DFT results

Ca2S2O4 (Pbcm, orthorhombic); r2SCAN; formation energy: -2.27 eV/atom
MnGa14SnAs16 (I-42m); r2SCAN; computed band gap: 0.62 eV
β-TiBa2O4; r²SCAN+rVV10; shear modulus: 33 GPa; Young's modulus: 86 GPa
BaSrTeSe (R3m); r²SCAN+rVV10; volume: 36.5 Å³/atom
Mg22SnTe24 (P-42m), (001) surface; r²SCAN+rVV10; ionization potential: 5.56 eV
CuRbTe (P4/nmm, tetragonal); HSE06; computed least direct gap: 1.58 eV; computed band gap with spin-orbit coupling: 1.33 eV
BaSr4O5 (P-3m1); r2SCAN; shear modulus: 52 GPa; Young's modulus: 130 GPa
Rb2CuSbSe4 (I-4); HSE06; formation energy: -0.73 eV/atom
Nb2Sb3S4 (P21/m); r²SCAN+D4; magnetic moment: 0.00 μB/atom
Ba2Ga6Sn9Sb2 (F-43m), (110) surface; r²SCAN+rVV10; work function: 3.99 eV
AlSi2C2N (Cmc2_1, orthorhombic); r²SCAN+rVV10; magnetic moment: 0.00 μB/atom
Li3Zn4In2AlS10 (P1), (301) surface; r²SCAN+rVV10 (remark: may be polar); surface energy: 0.76 J/m2